Computed values

Crystal & Symmetry & Case & Theory & Result \\
\hline
Ca$_3$Mn$_2$O$_6$ & I4/mmm & - & r2SCAN+U and HSE06 & ε$_∞$ 4.40; lattice contribution to the static dielectric constant 31.7; index of refraction (n) 2.10; optical anisotropy Δn 0.090; below-bandgap Fresnel reflectance 0.125; electronic polarisability 16.9 Å³ per formula unit \\
Ca2NbN3 & C2/c & holes & HSE06+SOC & Seebeck coefficient S at T = 900 K and doping concentration 1e+18 cm⁻³ 601 μV/K; Seebeck coefficient S at T = 900 K and doping concentration 1e+19 cm⁻³ 404 μV/K; Seebeck coefficient S at T = 900 K and doping concentration 1e+20 cm⁻³ 215 μV/K; Seebeck coefficient S at T = 900 K and doping concentration 1e+21 cm⁻³ 72 μV/K \\